compound & symmetry & case & method & remark & electron band mass [mₑ] \\
\hline
KNaZn2F6 & Fm-3m & - & revPBE+D3(BJ) & - & 0.46 \\
Ge2 Si3 & Imm2, #44 & under uniaxial strain of -0.5% in the [001] direction & r2SCAN meta-GGA & - & 0.27 \\
Li2 Nb1 O6 Sb1 & R$\bar{3}$, #148 & uniaxially strained by +2% along [11$\bar{2}$0], zero transverse strain & GGA-PBEsol & doubtful & 0.71 \\
Bi2 O6 Pb1 Ti1 & R3, #146 & biaxial ε$_{∥}$ = +2%, (0001) plane & DFT-LDA & - & 0.82 \\
O2 Pb1 Sn1 & Cmc2$_{1}$, #36 & - & DFT-LDA & - & 0.25 \\
CsCdAs3O6 & R3 & - & GGA-PBEsol & - & 0.89 \\
GeO$_{2}$ (germania) & P6$_{3}$/mmc, #194 & - & PBE+D3(BJ) & - & 0.33 \\
Bi3 La1 O8 & Cm, #8 & biaxial ε$_{∥}$ = +1.5%, (100) plane & r2SCAN meta-GGA & - & 1.84 \\